Simulation summary

r2SCAN + SOC run on Zn₂Sn₂SbAs₃ in C2 (remark: The undoped crystal's own electrons and holes change the coefficient by 10 μV/K or more up to 10¹⁸ per cm³ at 300 K, up to 10¹⁹ at 600 K and up to 10¹⁹ at 900 K, and the second set's often at heavier doping and lower temperature too. Those values, of which some even have their sign reversed, hang on the gap, and on giving electrons and holes the same relaxation time. r2SCAN usually makes a gap too narrow. HSE06 gives these bands a gap of 0.46 eV) finished: undoped electrical conductivity normalised by relaxation time τ (third principal axis, 300 K) = 0.072 ×10¹⁸ per Ω m s, undoped electrical conductivity normalised by relaxation time τ (third principal axis, 600 K) = 0.40 ×10¹⁸ per Ω m s, undoped electrical conductivity normalised by relaxation time τ (third principal axis, 900 K) = 0.99 ×10¹⁸ per Ω m s
HSE06 + SOC run on MgGa₂SiAs₄ in I-42m, free carriers (electrons) finished: Seebeck coefficient (1e+18 cm⁻³ doping, 300 K) = -316 uV/K, Seebeck coefficient (1e+19 cm⁻³ doping, 300 K) = -158 uV/K, Seebeck coefficient (1e+20 cm⁻³ doping, 300 K) = -52 uV/K
DFT (r2SCAN) run on lanthanum yttrium gallium oxide (LaYGa₂O₆) in Pmc2₁ finished: La RMS displacement per axis at 0 K = 0.032 Å, Y RMS displacement per axis at 0 K = 0.036 Å, Ga RMS displacement per axis at 0 K = 0.035 Å, O RMS displacement per axis at 0 K = 0.055 Å
DFT (r2SCAN) run on barium magnesium orthosilicate in P6₃ finished: minimum Si–O interatomic distance = 1.63 Å, minimum Mg–O interatomic distance = 1.92 Å, minimum Ba–O interatomic distance = 2.71 Å
DFT (r2SCAN) run on Li8SiO6 in P63cm, at 600 K finished: 50% thermal conductivity accumulation frequency at 100 nm grain size = 114 cm-1, 90% thermal conductivity accumulation frequency at 100 nm grain size = 233 cm-1
DFT (r2SCAN) run on HfSnO4 in Cmmm finished: static dielectric constant ε_0 = 16.4
DFT (r2SCAN) run on cubic double perovskite barium zinc tungstate, T/K = 600 finished: 50% quantile of the κ_L-weighted phonon frequency distribution = 79 cm-1, 90% quantile of the κ_L-weighted phonon frequency distribution = 392 cm-1
DFT (r2SCAN) run on silver zinc aluminum oxide (AgZn₂AlO₄) in I-42m finished: electron–LO-phonon coupling constant α_e = 1.02, electron polaron binding energy E_p = 63 meV, polaron mass for electrons = 0.33 m_0, hole polaron coupling constant (Froehlich alpha) = 3.18, hole-polaron binding energy E_b = 200 meV, effective mass of the hole polaron = 5.0 m_0
DFT (r2SCAN) run on hexagonal cadmium sulphide finished: VBM shift per unit temperature at 300 K excluding lattice expansion = 0.24 meV/K, shift of the valence band top due to zero-point vibrations in a fixed cell = 52 meV, fixed-lattice ΔE_VBM(300 K) = 104 meV
r2SCAN+U and HSE06 run on YMn₃(BO₃)₄ in R3 finished: high-frequency dielectric constant = 3.99, ionic dielectric constant = 6.13, real part of the refractive index = 2.00, linear birefringence = 0.097, sub-bandgap reflectance = 0.111, electronic dipole polarizability = 23.6 Å³ per formula unit
DFT (r2SCAN) run on β-stannous tungstate (remark: signs depend on the cell's orientation) finished: r41 (ionic) = -0.23 pm/V
r2SCAN+rVV10 and PBEsol+U run on Mn2Zr3Se8 in C2/m finished: highest longitudinal-optic (LO) polar mode frequency = 261 cm-1
r2SCAN + SOC run on Y4Te3Se2S2 in C2/m, holes finished: (S²σ/τ)_max at T = 300 K = 17 ×10¹⁰ W/(m K² s), (S²σ/τ)_max at T = 600 K = 21 ×10¹⁰ W/(m K² s), (S²σ/τ)_max at T = 900 K = 21 ×10¹⁰ W/(m K² s)
DFT (r2SCAN) run on Li₃BP₂O₈ in P-1, T/K = 300 finished: intragranular κ_lat along the a axis (grain size 100 nm) = 2.7 W/m-K, lattice contribution to the thermal conductivity along b within one grain of size 100 nm = 2.5 W/m-K, lattice contribution to the thermal conductivity along c within one grain of size 100 nm = 2.6 W/m-K
r2SCAN + SOC run on aurous sulfide in Pn-3m, holes finished: (S²σ/τ)_max at T = 300 K = 2.9 ×10¹⁰ W/(m K² s), (S²σ/τ)_max at T = 600 K = 12 ×10¹⁰ W/(m K² s), (S²σ/τ)_max at T = 900 K = 23 ×10¹⁰ W/(m K² s)
r2SCAN+U run on CoCO3 in Pnma, at 300 K finished: intragranular κ_lat along the a axis (grain size 100 nm) = 4.7 W/m-K, lattice contribution to the thermal conductivity along b within one grain of size 100 nm = 5.6 W/m-K, lattice contribution to the thermal conductivity along c within one grain of size 100 nm = 4.6 W/m-K